Computed values

- tetragonal Tl2MoOF5 (I4mm, No. 107): r2SCAN+U+rVV10 volume 17 Å3/atom
- orthorhombic CsTmZnSe3 (Cmcm, No. 63): r2SCAN+rVV10 Zn quadrupolar coupling constant CQ (absolute value) 10.8 MHz, highest-frequency Zn NQR line 3.21 MHz
- monoclinic C14H16N2O2S4 (P21/c, No. 14): r2SCAN+rVV10 E_form -0.1 eV atom⁻¹
- orthorhombic Li3MoO4 (Pmmn, No. 59): r2SCAN+U E_above_hull 5 meV per atom, density ρ 3.67 g/cc
- tetragonal ScIrSi3 (I4mm, No. 107): r2SCAN color coordinate L* 82, CIE 1976 a* coordinate -1, b* coordinate in CIELAB colour space -1, C* 1
- CsPd2S3 (R-3m): r2SCAN+rVV10 shifted to the HSE06 gap ordinary index no at 589 nm (E ⊥ c) 4.53, refractive index along the c axis at 589 nm 2.83
- triclinic Cu2NiSnS4 (P1, No. 1): r2SCAN 3d-projected electron count per Cu site in the occupied bands 9.7, normalized first moment of the occupied Cu 3d projected density of states about EF -2.29 eV, 3d-projected electron count per Ni site in the occupied bands 8.5, normalized first moment of the occupied Ni 3d projected density of states about EF -2.86 eV, 5s-projected electron count per Sn site in the occupied bands 1.3, normalized first moment of the occupied Sn 5s projected density of states about EF -9.11 eV
- orthorhombic Na3Fe2S4 (Pnma, No. 62): r2SCAN K0 27 GPa
- hexagonal ZrGaAl (P-6m2, No. 187): r2SCAN ε″ (interband, 0.5 eV) 53, ε″ (interband, 0.75 eV) 42, ε″ (interband, 1 eV) 31, ε″ (interband, 1.25 eV) 23, ε″ (interband, 1.5 eV) 20, ε″ (interband, 2 eV) 20
- Ce3Pu2TaN6 (C2/m): r2SCAN μ_0M_s 0.019 T, spin polarization at the Fermi level -2 %
- trigonal LuSnSbO6 (P312, No. 149): r2SCAN shifted to the HSE06 gap ordinary index no at 589 nm (E ⊥ c) 1.94, refractive index along the c axis at 589 nm 1.88
- monoclinic RbCO2N5 (Cc, No. 9): HSE06 computed bandgap 4.3 eV
- orthorhombic Ca2FeRh2 (Immm, No. 71): r2SCAN 3d-projected electron count per Fe site in the occupied bands 6.5, normalized first moment of the occupied Fe 3d projected density of states about EF -3.09 eV, 4d-projected electron count per Rh site in the occupied bands 8.8, normalized first moment of the occupied Rh 4d projected density of states about EF -2.13 eV
- triclinic CsMnP6O18 (P-1, No. 2): r2SCAN+U E_above_hull 62 meV per atom, density ρ 2.68 g/cc
- Sr2RhZn (Amm2): r2SCAN E_form -0.3 eV atom⁻¹
- Y3Mg3RhGa2 (P-62m): r2SCAN Vzz at the Rh nucleus -1.16 ×10²¹ V/m², quadrupole asymmetry parameter for rhodium 0.00, Vzz at the Ga nucleus -3.71 ×10²¹ V/m², quadrupole asymmetry parameter for gallium 0.00, Ga quadrupolar coupling constant CQ (absolute value) 15.3 MHz, highest-frequency Ga NQR line 7.66 MHz
- orthorhombic MnRh3 (Cmmm, No. 65): r2SCAN NN Mn–Rh separation 2.68 angstrom, NN Rh–Rh separation 2.68 angstrom
- Sr2Pt4CuSn3 (P-4m2): r2SCAN E_form -0.7 eV atom⁻¹
- rhombohedral AgNbBr6 (R-3, No. 148): r2SCAN+rVV10 Vzz at the Br nucleus 20.0 ×10²¹ V/m², quadrupole asymmetry parameter for bromine 0.33, Br quadrupolar coupling constant CQ (absolute value) 149 MHz, highest-frequency Br NQR line 75.9 MHz
- tetragonal ErTiGe (P4/nmm, No. 129): r2SCAN elastic tensor component C11 153 GPa, elastic tensor component C12 86.0 GPa, elastic tensor component C13 49.8 GPa, elastic tensor component C33 189 GPa, elastic tensor component C44 62.4 GPa, elastic tensor component C66 101 GPa
- cubic YRuGa3 (Pm-3m, No. 221): r2SCAN mean atoms-in-molecules (AIM) charge on Y 1.61 e, mean atoms-in-molecules (AIM) charge on Ru -1.02 e, mean atoms-in-molecules (AIM) charge on Ga -0.20 e
- rhombohedral Ti2Co3Ni (R-3m, No. 166): r2SCAN μ_0M_s 0.44 T, spin polarization at the Fermi level -34 %
- orthorhombic ScNi2B4 (Immm, No. 71): r2SCAN ε″ (interband, 3 eV) 13, ε″ (interband, 5 eV) 9.1
- tetragonal CaMnF4 (P4/nbm, No. 125): r2SCAN+U NN Mn–F separation 2.08 angstrom, NN Ca–F separation 2.34 angstrom